Calculations on Mg3Al2Ge3P8 in P-4 with the study of doping limits (r2SCAN, against HSE06's band edges) yield a p-type doping limit above the valence-band top of 1.01 eV, a n-type doping limit below the conduction-band bottom of 0.77 eV and a lower doping limit of 0.77 eV.
With the study of doping limits (r2SCAN, against HSE06's band edges), we obtain for LiAgMgZn3Al2O8 in P2 a p-type doping limit above the valence-band top of 1.25 eV, a n-type doping limit below the conduction-band bottom of 1.15 eV and a lower doping limit of 1.15 eV.
Calculations on K6MgSi8 in Pa-3 with the study of doping limits (r2SCAN, against HSE06's band edges) yield a p-type doping limit above the valence-band top of 1.82 eV, a n-type doping limit below the conduction-band bottom of 0.06 eV and a lower doping limit of 0.06 eV.
Calculations on GaGeSe in R-3m with the study of doping limits (r2SCAN+rVV10, against HSE06's band edges) yield a p-type doping limit above the valence-band top of -0.75 eV and a n-type doping limit below the conduction-band bottom of -0.23 eV.
Calculations on Li2GeSe3 in Cmc21 with the study of doping limits (r2SCAN+rVV10, against HSE06's band edges) yield a p-type doping limit above the valence-band top of 0.70 eV, a n-type doping limit below the conduction-band bottom of 0.67 eV and a lower doping limit of 0.67 eV.
With the study of doping limits (r2SCAN+rVV10, against HSE06's band edges), we obtain for Li3GaGeSe5 in Cc a p-type doping limit above the valence-band top of 0.86 eV, a n-type doping limit below the conduction-band bottom of 0.88 eV and a lower doping limit of 0.86 eV.
Calculations on Li15Mg3N7 in P3m1 with the study of doping limits (r2SCAN, against HSE06's band edges) yield a p-type doping limit above the valence-band top of 0.71 eV, a n-type doping limit below the conduction-band bottom of 1.34 eV and a lower doping limit of 0.71 eV.
Calculations on Ga3AsS3 in Cm with the study of doping limits (r2SCAN+rVV10, against HSE06's band edges) yield a p-type doping limit above the valence-band top of 1.21 eV, a n-type doping limit below the conduction-band bottom of 0.64 eV and a lower doping limit of 0.64 eV.
With the study of doping limits (r2SCAN+rVV10, against HSE06's band edges), we obtain for SbO(PO4) in C2/c a p-type doping limit above the valence-band top of 1.08 eV and a n-type doping limit below the conduction-band bottom of -0.74 eV.
Calculations on Pb4Pt3Sn5O24 in P2 with the study of doping limits (r2SCAN+rVV10, against HSE06's band edges) yield a p-type doping limit above the valence-band top of -0.31 eV.
With the study of doping limits (r2SCAN, against HSE06's band edges), we obtain for Rb2PdGeO4 in P42/n a p-type doping limit above the valence-band top of -0.96 eV.
With the study of doping limits (r2SCAN+rVV10, against HSE06's band edges), we obtain for orthorhombic silicon diphosphide in Pnma a p-type doping limit above the valence-band top of 0.28 eV, a n-type doping limit below the conduction-band bottom of -0.65 eV and a lower doping limit of -0.65 eV.